Calculated properties

r2SCAN meta-GGA gives TiMo3N4 (space group P2/m) (+4.5% biaxial strain in the (001) plane, other dimensions held) an average nearest-neighbour interatomic distance of 2.207 angstrom, a distance from titanium to the closest atom in its first coordination shell of 2.192 angstrom and a longest Ti–neighbour distance in the first coordination sphere of 2.207 angstrom.
DFT (PBEsol) gives Sb2SSe2 (space group Cc) an average nearest-neighbour interatomic distance of 2.554 angstrom, an a-axis length of 12.29 angstrom, a unit-cell edge length b of 7.585 angstrom, a conventional unit cell angle β of 122.5 ° and a Sb-site bond length averaged over the 4 nearest neighbours of 2.722 angstrom.
HSE06 hybrid DFT gives 36H-SiC (+4.5% uniaxial strain along [0001], other dimensions held) an average nearest-neighbour interatomic distance of 1.896 angstrom, a distance from silicon to the closest atom in its first coordination shell of 1.896 angstrom and a longest Si–neighbour distance in the first coordination sphere of 1.961 angstrom.
r2SCAN+D3(BJ) gives Ga2NP (space group #51) an average nearest-neighbour interatomic distance of 1.978 angstrom, a unit-cell edge length b of 3.581 angstrom, a unit-cell parameter c of 6.366 angstrom and a mean first-shell distance ⟨R⟩ for the Ga site of 1.936 angstrom.
r2SCAN meta-GGA gives Hf7AlC2N2 (space group #25) (+3% biaxial strain in the (001) plane, other dimensions held) an average nearest-neighbour interatomic distance of 2.217 angstrom, a distance from aluminum to the closest atom in its first coordination shell of 2.030 angstrom and a longest Al–neighbour distance in the first coordination sphere of 2.096 angstrom.
r2SCAN meta-GGA predicts that SrCu2O4 (space group #88) (+2.4% shear strain between [110] and [001]) has an average nearest-neighbour interatomic distance of 1.938 angstrom, a distance from strontium to the closest atom in its first coordination shell of 2.535 angstrom and a longest Sr–neighbour distance in the first coordination sphere of 2.615 angstrom.
r2SCAN meta-GGA predicts that Sc3As2Se (space group #194) (on the lattice of Sc3As2Te) has an average nearest-neighbour interatomic distance of 2.762 angstrom and a Se-site bond length averaged over the 6 nearest neighbours of 2.913 angstrom.
HSE06 hybrid DFT gives Al5GaP5As (space group Pmm2) (+2.25% shear strain between [001] and [010]) an average nearest-neighbour interatomic distance of 2.371 angstrom, a distance from gallium to the closest atom in its first coordination shell of 2.367 angstrom and a longest Ga–neighbour distance in the first coordination sphere of 2.388 angstrom.
r2SCAN meta-GGA predicts that SiO2 (space group #4) (+1.5% shear strain between [100] and [010]) has an average nearest-neighbour interatomic distance of 1.607 angstrom, a distance from oxygen to the closest atom in its first coordination shell of 1.602 angstrom and a longest O–neighbour distance in the first coordination sphere of 1.615 angstrom.
r2SCAN meta-GGA gives Hf2Nb2WC5 (space group #160) (+1.6% biaxial strain in the (0001) plane, other dimensions held) an average nearest-neighbour interatomic distance of 2.268 angstrom, a distance from carbon to the closest atom in its first coordination shell of 2.228 angstrom and a longest C–neighbour distance in the first coordination sphere of 2.325 angstrom.
r2SCAN meta-GGA gives Pd6CdSb (space group #123) (on the lattice of Pd6InSb) an average nearest-neighbour interatomic distance of 2.821 angstrom and a Cd-site bond length averaged over the 12 nearest neighbours of 2.843 angstrom.
r2SCAN meta-GGA gives ScAuSn5 (space group P4/mmm) (on the lattice of ScAuIn5) an average nearest-neighbour interatomic distance of 2.935 angstrom and a mean first-shell distance ⟨R⟩ for the Sn site of 3.178 angstrom.
r2SCAN meta-GGA gives Ba4NiBiO8 (space group #65) (+4.5% uniaxial strain along [001], other dimensions held) an average nearest-neighbour interatomic distance of 2.226 angstrom, a distance from oxygen to the closest atom in its first coordination shell of 1.954 angstrom and a longest O–neighbour distance in the first coordination sphere of 2.175 angstrom.
r2SCAN meta-GGA predicts that Zr4ZnC2Bi (space group #187) (+2% biaxial strain in the (10-10) plane, other dimensions held) has an average nearest-neighbour interatomic distance of 2.519 angstrom, a distance from bismuth to the closest atom in its first coordination shell of 3.202 angstrom and a longest Bi–neighbour distance in the first coordination sphere of 3.461 angstrom.
r2SCAN meta-GGA predicts that Zr2MoGe2 (space group #127) (on the lattice of Ti2MoGe2) has an average nearest-neighbour interatomic distance of 2.513 angstrom and a Zr-site bond length averaged over the 6 nearest neighbours of 2.648 angstrom.
DFT (PBEsol) predicts that LaLuSc2Se6 (space group P3m1) (-4.5% uniaxial strain along [1-100], other dimensions held) has an average nearest-neighbour interatomic distance of 2.720 angstrom, a distance from lanthanum to the closest atom in its first coordination shell of 2.818 angstrom and a longest La–neighbour distance in the first coordination sphere of 3.346 angstrom.
r2SCAN meta-GGA gives Zr3Ni4Ge4 (space group #71) (+1.5% shear strain between [100] and [010]) an average nearest-neighbour interatomic distance of 2.495 angstrom, a distance from nickel to the closest atom in its first coordination shell of 2.383 angstrom and a longest Ni–neighbour distance in the first coordination sphere of 2.864 angstrom.
r2SCAN meta-GGA predicts that ZrNbCN (space group #51) (+1% biaxial strain in the (001) plane, other dimensions held) has an average nearest-neighbour interatomic distance of 2.268 angstrom, a distance from carbon to the closest atom in its first coordination shell of 2.270 angstrom and a longest C–neighbour distance in the first coordination sphere of 2.322 angstrom.
DFT (PBEsol) predicts that Cs4CrGeBr12 (space group #166) (+3% uniaxial strain along [0001], other dimensions held) has an average nearest-neighbour interatomic distance of 2.757 angstrom, a distance from chromium to the closest atom in its first coordination shell of 2.456 angstrom and a longest Cr–neighbour distance in the first coordination sphere of 2.456 angstrom.
HSE06 hybrid DFT gives Y3ScO6 (space group #148) (+4.5% uniaxial strain along [0001], other dimensions held) an average nearest-neighbour interatomic distance of 2.183 angstrom, a distance from oxygen to the closest atom in its first coordination shell of 2.138 angstrom and a longest O–neighbour distance in the first coordination sphere of 2.398 angstrom.
HSE06 hybrid DFT predicts that layered LiNbO2 (+3% uniaxial strain along [1-100], other dimensions held) has an average nearest-neighbour interatomic distance of 2.116 angstrom, a distance from niobium to the closest atom in its first coordination shell of 2.126 angstrom and a longest Nb–neighbour distance in the first coordination sphere of 2.154 angstrom.
r2SCAN meta-GGA gives InGa2AlP2N2 (space group P2) (+2% uniaxial strain along [010], other dimensions held) an average nearest-neighbour interatomic distance of 2.117 angstrom, a distance from phosphorus to the closest atom in its first coordination shell of 2.308 angstrom and a longest P–neighbour distance in the first coordination sphere of 2.444 angstrom.
r2SCAN meta-GGA predicts that perovskite BiInO3 (space group #33) (+1.6% uniaxial strain along [010], other dimensions held) has an average nearest-neighbour interatomic distance of 2.167 angstrom, a distance from oxygen to the closest atom in its first coordination shell of 2.145 angstrom and a longest O–neighbour distance in the first coordination sphere of 2.524 angstrom.
r2SCAN meta-GGA predicts that ordered GaP0.375Sb0.625 (space group #156) (on the lattice of Ga8As3Sb5) has an average nearest-neighbour interatomic distance of 2.528 angstrom and a P-site bond length averaged over the 4 nearest neighbours of 2.499 angstrom.
HSE06 hybrid DFT predicts that Cs2ZnSi (space group Cmcm) (-3% biaxial strain in the (001) plane, other dimensions held) has an average nearest-neighbour interatomic distance of 3.038 angstrom, a distance from cesium to the closest atom in its first coordination shell of 3.716 angstrom and a longest Cs–neighbour distance in the first coordination sphere of 4.305 angstrom.
DFT (PBEsol) gives MgCrF5 (space group #15) (spins up-down-up-down) an average nearest-neighbour interatomic distance of 1.895 angstrom.
r2SCAN meta-GGA predicts that L12 PdCu3 (space group #221) (+1.5% uniaxial strain along [110], other dimensions held) has an average nearest-neighbour interatomic distance of 2.600 angstrom, a distance from palladium to the closest atom in its first coordination shell of 2.600 angstrom and a longest Pd–neighbour distance in the first coordination sphere of 2.639 angstrom.
r2SCAN meta-GGA predicts that Ag7Ge (space group #225) (on the lattice of Pd7Ge) has an average nearest-neighbour interatomic distance of 2.761 angstrom and an Ag-site bond length averaged over the 12 nearest neighbours of 2.761 angstrom.
r2SCAN meta-GGA gives CdMn2GeO6 (space group #146) (on the lattice of MgMn2GeO6) an average nearest-neighbour interatomic distance of 1.890 angstrom and a Cd-site bond length averaged over the 6 nearest neighbours of 2.256 angstrom.
r2SCAN meta-GGA predicts that BaPbGe2O6 (space group #225) (on the lattice of SrPbGe2O6) has an average nearest-neighbour interatomic distance of 2.072 angstrom and a Ba-site bond length averaged over the 12 nearest neighbours of 2.707 angstrom.
HSE06 hybrid DFT predicts that RhSnTe (space group #14) (+3% biaxial strain in the (010) plane, other dimensions held) has an average nearest-neighbour interatomic distance of 2.656 angstrom, a distance from tellurium to the closest atom in its first coordination shell of 2.714 angstrom and a longest Te–neighbour distance in the first coordination sphere of 3.003 angstrom.
r2SCAN meta-GGA gives A15 V3Au (+1% uniaxial strain along [001], other dimensions held) an average nearest-neighbour interatomic distance of 2.494 angstrom, a distance from gold to the closest atom in its first coordination shell of 2.711 angstrom and a longest Au–neighbour distance in the first coordination sphere of 2.727 angstrom.